First-principles data

Formula  Symmetry  Case  Method  Remark  Thermodynamic transition level ε(-1/-3) relative to the valence band maximum at a hydrostatic volumetric strain of -1.5% [eV]  Thermodynamic transition level ε(-1/-3) relative to the valence band maximum at a hydrostatic volumetric strain of +1.5% [eV]  (-1/-3) charge transition level above the VBM at -2% biaxial strain in the (001) plane [eV]  (-1/-3) charge transition level above the VBM at +2% biaxial strain in the (001) plane [eV]  (-1/-3) charge transition level above the VBM at -1% strain under uniaxial stress along [100], most favorable defect orientation [eV]
4H-SiC  P63mc  Be on Si's site next to interstitial F, in its lowest form at each charge  HSE06  the pair may not be bound; its two charges lie on unlike sites or axes; not checked against measurements  2.812  2.789  2.950  2.487  2.782